DFT results

According to HSE06+D3(BJ), a free-standing 2D crystal of HfSSe (#12) (2 ML) has a calculated band gap of 1.41 eV.
According to PET-OMat-S (machine-learned potential), a Rh_Ga center in zinc-blende GaN (1/16 substitution) has a substitutional energy of 4.45 eV.
At the EAM (force field) level, CuAu2Ag7 (#6) shows a G_VRH of 34.30 GPa, a modulus of elasticity (Hill average) of 93.41 GPa, a maximum phonon frequency at Γ (simulation cell) of 177.0 1/cm, a ν (Hill average) of 0.362, an aggregate compressional wave velocity VP of 3.602 km s⁻¹ and a polycrystalline transverse sound velocity of 1.676 km s⁻¹.
At the HSE06 level, In5Sr(100) (#65) (4.7 Å thick) (remark: doubtful) shows a work function of 3.66 eV.
According to r2SCAN, KHSeO3(001) (#2) (11.7 Å thick) has a conduction band minimum below the vacuum level of 0.76 eV.
At the HSEsol level, a Mn_Nb center (site 2 of 4) in Nb6TaTi (#38) (1/24 substitution) shows a density of states within about 0.4 eV of the Fermi energy of 0.999 states/eV per atom.
According to LDA, an In_Sn center in SnZrS3Se (#31) (1/4 substitution) (remark: doubtful: it includes the strain energy of another functional's geometry) has a substitutional energy of 0.39 eV.
At the r²SCAN+SOC level, In2AuPd8(001) (#12) (18.1 Å thick) shows a calculated band gap of 0.00 eV.
At the r2SCAN level, MgSrBaAs2(010) (#36) (17.3 Å thick) shows a conduction band minimum below the vacuum level of 1.54 eV.
At the PET-MAD-S 1.6 (machine-learned potential) level, K2Se5(010) (#12) (12.4 Å thick) shows an E_surf of 0.28 J m⁻².
At the HSE06 level, a neutral Cu-on-Ni antisite in Co2NiCuAl4 (Amm2) (32-atom cell, from the pure elements) (remark: doubtful: it includes the strain energy of another functional's geometry) shows an energy of formation of 1.08 eV.
At the LDA level, BiSnAg(100) (#107) (8.4 Å thick) (remark: doubtful: it includes the strain energy of another functional's geometry) shows an E_surf of 0.59 J m⁻².
At the HSE06 level, AlCs2H5 (#123) shows a K0 of 19 GPa.
At the r²SCAN+D3(BJ)-ATM level, AlCuPd2(100) (#139) (10.0 Å thick) shows a calculated band gap of 0.00 eV.
At the LDA level, a neutral Na_i center in AgNaCl6 (#2) (32 atoms per supercell, pure elements as reference) (remark: doubtful: it includes the strain energy of another functional's geometry) shows an energy of formation of -3.19 eV.
According to r2SCAN, an In_Zn center in LiNbO3-type SnZnO3 (#161) (1/8 substitution) has a lattice parameter a of 5.326 Å, a c of 14.15 Å, a doped-site bond distance d_avg, averaged over the 3 nearest neighbours of 2.099 Å and a relative change in mean atomic volume of 2.544 %.
According to r²SCAN+SOC, a neutral Vac_Ti center (site 1 of 2) in NbTi2HfN4 (#99) (32 atoms per supercell, pure elements as reference) (remark: doubtful) has an energy of formation of 2.57 eV.
According to PET-OMat-S (machine-learned potential), Al2NiSr (#160) has a C44 of 17.38 GPa, a ν (Hill average) of 0.267, an aggregate compressional wave velocity VP of 5.040 km s⁻¹, a polycrystalline transverse sound velocity of 2.840 km s⁻¹ and an elastic-constant Debye temperature TD of 334.4 K.
At the r²SCAN+SOC level, PdTl2F6 (Fm-3m) (remark: doubtful: it includes the strain energy of another functional's geometry) shows a formation energy from the elements of -1.75 eV per atom.
According to MS-PBEl, Sc2Ca2Sb2P (#139) has a density of states within about 0.4 eV of the Fermi energy of 0.650 states/eV per atom.
According to RS-DDH, a Se_Te center (6-fold site) in Te4O9 (#148) (1/8 substitution) has a calculated maximum gap around the Fermi energy of 3.536 eV and a calculated E_gap (HOMO-LUMO) of 3.536 eV.
As measured, bulk Na (bcc, Im-3m) has a band gap of 0 eV (a metal, no gap). According to mBEEF, bcc Na(111) (4.8 Å thick) has a calculated band gap of 0.00 eV.
At the PET-OMAD-S (machine-learned potential) level, Cu3SrGe2 (#12) shows a volume per atom of 17.2 Å³/atom.
At the r2SCAN level, Ca6Ba (#148) shows a density of states within about 0.2 eV of the Fermi energy of 1.356 states/eV per atom.
According to vdW-DF-cx, Ag substituting for Ir in Ti3Ir2Si3 (Cmcm) (1 in 12) (remark: doubtful: it includes the strain energy of another functional's geometry) has a substitutional energy of 2.15 eV.
According to LDA+U, ZnMnF4(010) (#14) (7.2 Å thick) (remark: not the ground state) has an ionization energy of 7.42 eV.
At the HSE06 level, Co2YBGe(100) (#107) (7.4 Å thick) shows a calculated band gap of 0.00 eV.
At the optPBE-vdW level, AlNb2Ta(110) (#123) (4.8 Å thick) shows a calculated band gap of 0.00 eV.
According to PBEsol, GaPdY(001) (#62) (11.3 Å thick) has a calculated band gap of 0.00 eV.
In experiments on ZrO2 (phase not stated), the mean surface energy is 0.6 J/m². According to HISS, orthorhombic-I ZrO2(010) (15.1 Å thick) (remark: doubtful: it includes the strain energy of another functional's geometry) has an E_surf of 1.96 J m⁻².
At the PBEsol level, Cu2Sr3BaO6 (#5) (remark: doubtful: it relaxed to a cell whose proportions differ from the given one's by over 8%) shows a volume per atom of 14.9 Å³/atom.
At the PBEsol+DMFT level, a Cu_Fe center in Fe4ScP2 (#136) (1/16 substitution) shows a largest lasting magnetic moment of any d shell in the paramagnetic regime of 1.321 μB and a largest instantaneous d-shell magnetic moment of 2.119 μB.